DFT results

formula & symmetry & system & method & remark & result \\
\hline
HfZrO4 & Pc & Cu on Hf's site, polar orthorhombic phase, Hf and Zr in alternate (001) planes, charge +1, spin 2, about C1 symmetry, nucleus: O with 1 Cu at 1.95 Å, 1 Hf at 2.13 Å and 2 Zr at 2.15 to 2.28 Å, 1.95 Å from the atom with the most spin & r²SCAN on HSE06 geometries & this charge is never the stable one; a lower, rearranged state exists; in a test radical the isotropic part was over 25% off the all-electron value & Fermi contact hyperfine coupling a$_{iso}$ of ¹⁷O -15.8 MHz; A$_{dip}$(¹⁷O) (A∥ = A$_{iso}$ + 2A_dip) -8.81 MHz \\
EtI adsorbed on 4H-SiC(0001), with one OH on each top Si atom & - & coverage 1.02 × 10¹⁴ cm⁻², molecular state & rev-vdW-DF2//r²SCAN+rVV10 & not checked against measurements; an idealized termination & adsorption energy, negative when adsorption is favourable -0.32 eV \\
cubic AlAs & F$\bar{4}$3m & 1/2[1$\bar{1}$0](111) slip, shuffle set, p = 10×10²⁰ cm⁻³ & PBEsol on r²SCAN geometries & not checked against measurements & unstable stacking fault energy γ$_{usf}$ with in-plane relaxation also allowed 845 mJ/m² \\
orthorhombic TiCuSi & Pnma & r2SCAN cell and atomic positions, with c > a > b & DFT-PBEsol & - & ρ₀λ product along a (constant mean free path approximation) 12.4 ×10⁻¹⁶ Ω m²; ρλ along the b axis at constant λ 24.8 ×10⁻¹⁶ Ω m²; c-axis ρ₀λ figure of merit in the constant-mean-free-path approximation 23.7 ×10⁻¹⁶ Ω m²; resistivity times electron mean free path (same λ for all states, from the directional mean of the conductivity) 18.4 ×10⁻¹⁶ Ω m² \\
the gas-phase reaction Ru(EtCp)Me(CO)2 + NH3 → Ru(EtCp)(NH2)(CO)2 + CH4 & - & - & transition-state theory on ωB97M-V//PBE0-D3(BJ) & not checked against measurements; the barrier from the reactants' complex may be much higher & log10 of the reaction frequency per molecule (s⁻¹) in 100 Pa of co-reactant at 200 °C -24.4; log10 of the reaction frequency per molecule (s⁻¹) in 100 Pa of co-reactant at 300 °C -19.7; log10 of the reaction frequency per molecule (s⁻¹) in 100 Pa of co-reactant at 400 °C -16.3 \\
Cu(100), with half a layer of Cl in fourfold hollows (c(2×2)) & - & reaction SiMe3(NMe2) → C5H14NSi* + H* (by C-H scission, on the surface's metal atoms; SiMe3(NMe2) = (dimethylamino)trimethylsilane), 1.01 nm² surface unit cell, gas-phase pressure of 10 Pa & transition-state theory on rev-vdW-DF2//r²SCAN+rVV10 & this method missed its lab check on sticking probabilities & Arrhenius activation energy of the surface reaction starting from the adsorbed state at 250 °C 1.40 eV; log10 of the surface reaction rate constant relative to the adsorbed state, k in s⁻¹, T = 250 °C -2.2; lg(k$_{rev}$/s⁻¹), T = 250 °C 5.3; log10 of the reaction probability at 250 °C -14.7 \\
amorphous InGaZnO$_4$ cooled from the melt at 3 K/ps & - & Zn atom (bonded to 4 O; 3.17 Å from the defect) at an O vacancy holding one H (charge +1; as H on metal; the missing O was bonded to 1 In, 1 Ga and 2 Zn; nearest metals Zn at 1.7 Å, Zn at 1.8 Å, Ga at 2.1 Å, In at 3.0 Å and Zn at 3.2 Å) & LAK on r²SCAN geometries & such values missed their lab check; a learned potential made the glass; includes a lasting rearrangement of the glass & nuclear quadrupole coupling constant C_Q of ⁶⁷Zn 20.1 MHz \\
amorphous indium gallium zinc oxide with an atomic ratio of In:Ga:Zn = 1:3:2 & - & 12 O atoms (those within 4 Å of the defect) at an O vacancy holding one H (charge -1; as H on metal; the missing O was bonded to 2 In, 1 Ga and 1 Zn; nearest metals Ga at 1.8 Å, In at 1.9 Å, Zn at 2.6 Å, In at 3.0 Å and Ga at 3.6 Å) & DFT-r2SCAN & not checked against measurements; a learned potential made the glass; it may ionize in a larger cell; metals trap two of the electrons, and in HSE06 such forms are almost never as stable as charge +1; without the cell's charged background, about 0.2 eV higher per unit of positive charge & mean O 1s binding energy shift in the initial-state approximation, relative to the same atoms without the defect 0.09 eV \\
SiO$_2$ in non-crystalline form & - & reaction Si-O + H2S → Si-SH + H-O of one molecule with one Si-O bond, transition state for one 1.64 Å Si–O bond chosen for a low TS energy, attacked Si bonded to 4 O, leaving O bonded to 2 Si with a bond angle of 128° & r²SCAN+rVV10 & a learned potential made the glass & imaginary normal-mode frequency with the remainder of the glass matrix immobilized 361 cm-1; r(Si_attacked–O_leaving) 1.86 angstrom; distance between the attacked Si and the S of the molecule 2.47 angstrom; distance between the S of the molecule and the transferred H 1.72 angstrom; d(O_leaving–H_transferred) 1.13 angstrom \\
the reaction CH3CH2CH2N(CH3)CH3* → CH3CHCH2N(CH3)CH3* + H* on Ni/Si-terminated NiSi(111) & - & - & rev-vdW-DF2 & not checked against measurements & ΔE of reaction with adsorbates at infinite separation -0.52 eV \\
zinc-blende GaN doped with 12.5% Ca on the cation sublattice and compensated by 4.17% vacancies on the N sublattice & - & fully relaxed, single Ga$_{42}$Ca$_6$N$_{46}$ SQS & HSE06 on r²SCAN+rVV10 geometries & this method missed its lab check & calculated energy gap (counting any defect levels) 1.64 eV \\
amorphous Ga-Zn oxide (Ga:Zn = 1:2) & - & O atom (neighbours Ga at 1.86 Å (which has 4 O), Ga at 1.91 Å (4 O), Zn at 2.05 Å (4 O), Zn at 2.05 Å (4 O); 3.43 Å from the defect) at an O vacancy (charge +2; the missing O was bonded to 1 Ga and 2 Zn; nearest metals Zn at 2.5 Å, Zn at 2.5 Å, Ga at 2.9 Å, Ga at 3.1 Å and Ga at 3.4 Å) & HSE06 ΔSCF on r²SCAN geometries & not checked against measurements; a learned potential made the glass; includes a lasting rearrangement of the glass; without the cell's charged background, about 0.2 eV higher per unit of positive charge & O 1s core-level binding energy shift relative to the O average in the defect-free film 0.74 eV \\